Simulation summary

r2SCAN run on monoclinic AlIn2Ag6 [C2/c] finished: energy of formation = 0.01 eV per atom
r²SCAN+rVV10 run on CsSn2Br5 [I4/mcm] finished: electrons per atom (filled shells, Cs 5p) = 6.0, band centre from the valence band top (filled shells, Cs 5p) = -6.84 eV, electrons per atom (filled shells, Sn 5s) = 1.9, band centre from the valence band top (filled shells, Sn 5s) = -4.71 eV, electrons per atom (filled shells, Sn 5p) = 1.5, electrons per atom (filled shells, Br 4p) = 5.4
r2SCAN run on monoclinic Ba2RbP5O15 [Pc] finished: hole mass (at 5° from c) = 31 m_e, hole mass (along b) = 43 m_e
r2SCAN run on orthorhombic GaCu2Ba2 [Immm] finished: mean Bader charge (Ba) = 1.08 e, mean Bader charge (Cu) = -0.76 e, mean Bader charge (Ga) = -0.65 e
r2SCAN run on hexagonal GaNiDy3Se7 [P63] finished: distance to the next valence band of its spin = 0.00 eV
r²SCAN+U+rVV10 run on MnSn3Br8 [R-3m] finished: energy above hull = 49 meV/atom, density = 4.48 g/cm³, formation energy with spin-orbit coupling = -0.880 eV/atom
r2SCAN run on Y3MgPd8 [R3m] finished: permittivity at 633 nm (ε1) = -0.67, permittivity at 633 nm (ε2) = 23
r2SCAN run on hexagonal AgCo6P4 [P-6m2] finished: volume = 11.2 Å³ per atom
r²SCAN+U run on trigonal CrPbNaF6 [P-31c] finished: effective density of valence states at 300 K = 1.3e+20 per cm³, distance to the next valence band of its spin = 0.06 eV, distance to the valence top of the other spin = 1.06 eV
r2SCAN run on hexagonal Ga3RuCa3Ge2 [P-62m] finished: interband ε2 (0.5 eV) = 15, interband ε2 (0.75 eV) = 22, interband ε2 (1 eV) = 37, interband ε2 (1.25 eV) = 19, interband ε2 (1.5 eV) = 20, interband ε2 (2 eV) = 18
r2SCAN run on orthorhombic Rh6Mg5Sc [Cmmm] finished: plasma frequency = 5.95 eV, rms Fermi velocity = 6.87 ×10⁵ m/s, resistivity times mean free path = 9.82 ×10⁻¹⁶ Ω m², lowest plasma frequency = 5.74 eV, highest plasma frequency = 6.20 eV, resistivity times mean free path along best axis = 9.23 ×10⁻¹⁶ Ω m²
r2SCAN run on monoclinic Sc12C5O [C2/m] (remark: metallic, and in good metals electrons carry most of the heat) finished: bulk over shear modulus = 2.00, longitudinal sound speed = 6.67 km/s, transverse sound speed = 3.65 km/s, mean sound speed = 4.07 km/s, Debye temperature = 468 K, minimum lattice thermal conductivity = 1.2 W/(m K)